{"formula": "amorphous InGaZnO4", "case": "O atom (bonded to 2 In, 1 Ga and 1 Zn; 2.50 Å from the defect) at an O vacancy holding two H (charge 0; as two H on metals; the missing O was bonded to 2 In, 1 Ga and 1 Zn; nearest metals Ga at 2.1 Å, In at 2.2 Å, Zn at 2.3 Å, In at 2.5 Å and Zn at 3.2 Å)", "xc": "LAK on r2SCAN geometries", "remark": "such values missed their lab check; a learned potential made the glass", "quadrupole coupling C_Q of ¹⁷O [MHz]": -0.83}
{"formula": "amorphous In-Ga-Zn oxide (In:Ga:Zn = 4:2:3)", "case": "O atom (bonded to 1 In, 1 Ga and 1 Zn; 2.89 Å from the defect) at interstitial H (charge +1; as a hydroxyl; nearest metals Zn at 2.3 Å, Zn at 2.4 Å, Zn at 2.8 Å, In at 2.9 Å and Zn at 2.9 Å)", "xc": "LAK on r2SCAN geometries", "remark": "such values missed their lab check; a learned potential made the glass; the sign means little, as η is near 1", "quadrupole coupling C_Q of ¹⁷O [MHz]": -3.02}